We ran HSE06 on B-site Br (BrB) (6-fold site) in Ru₂B₃ (P6₃/mmc, No. 194) (site fraction 1/24) and found that its density of states within about 0.4 eV of the Fermi level is 0.210 states/eV per atom.

When Be substituting for Cu in Ba2CuO3 (Immm) (1 in 5) is calculated with r2SCAN-L (remark: doubtful: a missing or small moment may come from starting with too little spin, or none), the density of states within about 0.4 eV of the Fermi level is 0.070 states/eV per atom.

When neutral H at an interstitial site (Hᵢ) in FeNi₂ (P6̄2m, No. 189) (cell size N_atoms = 27) is calculated with r2SCAN, the density of states within about 0.4 eV of the Fermi level is 0.768 states/eV per atom, the spin polarisation near the Fermi level is -64.50 %, the net spin moment of the cell is 37.75 μB and the largest spin moment on one atom is 3.035 μB.

We ran r2SCAN on neutral Cu on the Pt site (CuPt) in PtCu₂Al (C2/m, No. 12) (cell size N_atoms = 36) and found that its density of states within about 0.4 eV of the Fermi level is 0.297 states/eV per atom.

When Sr₃MgAl₈ (R3m, No. 160) is calculated with AM05, the density of states within about 0.4 eV of the Fermi level is 0.554 states/eV per atom.

When Ti-site Hf (HfTi) (3-fold site) in Ti₈SiC₃ (R3̄m, No. 166) (site fraction 1/16) is calculated with r2SCAN+SOC, the density of states within about 0.4 eV of the Fermi level is 0.638 states/eV per atom.

When As-site Sn (SnAs) in Sr₂Ni₂As₂N (C2/m, No. 12) (site fraction 1/8) is calculated with HISS, the density of states within about 0.4 eV of the Fermi level is 0.370 states/eV per atom.

When Zr20AlSn11 (Amm2) is calculated with HSEsol, the density of states within about 0.4 eV of the Fermi level is 0.442 states/eV per atom.

When Y2Ni4ZnGe3 (C222) is calculated with r2SCAN, the density of states within about 0.4 eV of the Fermi level is 0.635 states/eV per atom.

We ran HSE06 on a neutral Nb vacancy in NbWGe2Si2 (P4mm) (24-atom cell) and found that its density of states within about 0.4 eV of the Fermi level is 0.281 states/eV per atom.

When Pd2In3 (P-3m1) is calculated with r2SCAN+rVV10, the density of states within about 0.4 eV of the Fermi level is 0.262 states/eV per atom.

We ran PBEsol on N-site P (PN) (next to 4 In, 1 Sc and 1 Y) in YScIn₂N₄ (Cmmm, No. 65) (site fraction 1/16) and found that its density of states within about 0.4 eV of the Fermi level is 0.097 states/eV per atom.

When I substituting for S (site 1 of 6) in WVS3Se (P3m1) (1 in 18) is calculated with rVV10, the density of states within about 0.4 eV of the Fermi level is 0.340 states/eV per atom, the spin polarisation near the Fermi level is -29.24 %, the net spin moment of the cell is 4.298 μB and the largest spin moment on one atom is 0.661 μB.

When the neutral Y self-interstitial (Yᵢ) in CaY₂Te₃ (P3̄m1, No. 164) (cell size N_atoms = 24) is calculated with MS0, the density of states within about 0.4 eV of the Fermi level is 0.476 states/eV per atom.

When Hf substituting for Ti in TiBi4 (C2/c) (1 in 6) is calculated with PBEsol, the density of states within about 0.4 eV of the Fermi level is 0.680 states/eV per atom.

We ran HSE06 on Zr-site Ti (TiZr) (6-fold site) in Zr₄C₃P (P6₃/mmc, No. 194) (site fraction 1/24) and found that its density of states within about 0.4 eV of the Fermi level is 0.160 states/eV per atom.

We ran r2SCAN+D3(BJ) on NbAsSe₅ (P2₁/m, No. 11) and found that its density of states within about 0.4 eV of the Fermi level is 0.281 states/eV per atom.

When Ca₃Pd₂ (R3̄, No. 148) is calculated with vdW-DF-C09, the density of states within about 0.4 eV of the Fermi level is 0.422 states/eV per atom.

When Ga-site Ge (GeGa) (site 1 of 2) in Mg₃Ga (R3̄m, No. 166) (site fraction 1/8) is calculated with MS0, the density of states within about 0.4 eV of the Fermi level is 0.368 states/eV per atom.

We ran OFR2 on B-site O (OB) in SrRh₂B₂ (Fddd, No. 70) (site fraction 1/12) and found that its density of states within about 0.4 eV of the Fermi level is 0.286 states/eV per atom.

When a neutral missing La atom (VLa) (11-fold site) in LiLa₃Ti₄O₁₂ (Cm, No. 8) (cell size N_atoms = 40) is calculated with r2SCAN+rVV10, the density of states within about 0.4 eV of the Fermi level is 0.195 states/eV per atom.

We ran HSE06 on Al substituting for Ga in Rh2Ga2Ge (P-3m1) (1 in 12) and found that its density of states within about 0.4 eV of the Fermi level is 0.366 states/eV per atom.

We ran HSE06 on ZrNiGa (P6̄2m, No. 189) and found that its density of states within about 0.4 eV of the Fermi level is 0.308 states/eV per atom.

We ran BEEF-vdW on Nb-site W (WNb) (3-fold site) in Nb₂CuCS₂ (P3m1, No. 156) (site fraction 1/8) and found that its density of states within about 0.4 eV of the Fermi level is 0.287 states/eV per atom.

When O-site N (N_O) (next to 2 Sc, 1 V and 1 Zn) in ScZnVO₄ (Imma, No. 74) (site fraction 1/16) is calculated with r2SCAN (remark: doubtful: the cells may differ in a second way, such as a distortion that only some of them made, so their differences needn't come from the stated change), the density of states within about 0.4 eV of the Fermi level is 0.081 states/eV per atom.

We ran r2SCAN on Y substituting for Sc in ScCuZnAl (F-43m) (1 in 8) and found that its density of states within about 0.4 eV of the Fermi level is 0.275 states/eV per atom.

When a neutral missing Ta atom (VTa) (site 1 of 3) in Ta₅NbW₆ (Immm, No. 71) (cell size N_atoms = 24) is calculated with HSE06, the density of states within about 0.4 eV of the Fermi level is 0.698 states/eV per atom.

When neutral O at an interstitial site (Oᵢ) in Hf₃SiC (Cmcm, No. 63) (cell size N_atoms = 30) is calculated with PBEsol, the density of states within about 0.4 eV of the Fermi level is 0.478 states/eV per atom.

When La-site Ca (CaLa) (13-fold site) in Mg₄La₂RhAg (Amm2, No. 38) (site fraction 1/8) is calculated with HSE06, the density of states within about 0.4 eV of the Fermi level is 0.485 states/eV per atom.

When a neutral missing Cu atom (VCu) in MgTiCu₄In₂ (P4/mmm, No. 123) (cell size N_atoms = 32) is calculated with r2SCAN, the density of states within about 0.4 eV of the Fermi level is 0.360 states/eV per atom.

We ran PBEsol on Sn-site In (InSn) in MgRhCuSn (F4̄3m, No. 216) (doped with 25% indium) (remark: doubtful) and found that its density of states within about 0.4 eV of the Fermi level is 0.394 states/eV per atom.

When a neutral missing Sn atom (VSn) (site 2 of 2) in Pb₃CdSn₂Te₆ (Pm, No. 6) (cell size N_atoms = 24) is calculated with optB88-vdW, the density of states within about 0.4 eV of the Fermi level is 0.281 states/eV per atom.